crystal  case  theory  remark  E_rem, lowest value among the sites found, any ligands sourced from the surface [eV]
initially adsorbate-free p(2×2) buckled-dimer Si₀.₅Ge₀.₅(100), bearing 4.9 adsorbed H atoms per nm²  removal of one surface atom as SiH(g), surface unit cell of 1.23 nm²  r2SCAN+rVV10  not checked against measurements; an upper bound; one random arrangement of the alloy  6.34
I-covered InP(110) at a coverage of 8.2 I atoms/nm², starting from the clean surface  removal of one surface atom as InI3(g), surface unit cell of 1.47 nm²  rev-vdW-DF2//r2SCAN+rVV10  not checked against measurements; a rebuilt layer, which a real surface needn't reach; an upper bound  0.78
Ge(100)-(2×1), with one Cl on each dimer atom, after adsorbing 1.6 O per nm²  removal of one surface atom as GeCl(g), 1.28 nm² cell  HSE06//r2SCAN+rVV10  not checked against measurements; a rebuilt layer, which a real surface needn't reach; an upper bound  4.00
fluorinated monoclinic HfO₂(001) with a bridging F density of 7.6 nm⁻², after HF adsorption at 1.9 nm⁻²  removal of one surface atom as H2O(g), surface unit cell of 1.05 nm²  r2SCAN+rVV10  not checked against measurements; an upper bound; the starting surface has a lower form  2.04
F-covered GaAs(110) at a coverage of 8.9 F atoms/nm², starting from the clean surface  removal of one surface atom as GaF2(g), surface unit cell of 1.35 nm²  HSE06//r2SCAN+rVV10  not checked against measurements; a rebuilt layer, which a real surface needn't reach; an upper bound  3.51
initially bare rutile SnO2(110), after adsorbing 7.0 HBr per nm²  removal of one surface atom as H2O(g), 1.29 nm² cell  rev-vdW-DF2//r2SCAN+rVV10  not checked against measurements; a rebuilt layer, which a real surface needn't reach; an upper bound; sensitive to the slab's thickness  0.55
4H-SiC(000-1), with one H on each top C atom, after adsorbing 6.1 HF per nm²  removal of one surface atom as SiF3(g), 0.98 nm² cell  r2SCAN+rVV10  not checked against measurements; a rebuilt layer, which a real surface needn't reach; an upper bound; on the hexagonally stacked one of this polytype's two terraces  3.78